DFT results

| Formula | Symmetry | Case | Method | Cell parameter a [Å] | Cell length c [Å] | ρ [g/cm³] | Average distance from each atom to its closest neighbor [Å] | Minimum first-shell coordination distance d_min of V [Å] | d_max from V to its first coordination shell [Å] |
|---|---|---|---|---|---|---|---|---|---|
| Hf3V2N5 | R-3m, No. 166 | +2% strain applied along the [0001] axis | DFT (PBE) | 3.118 | 37.84 | 11.06 | 2.181 | 2.071 | 2.206 |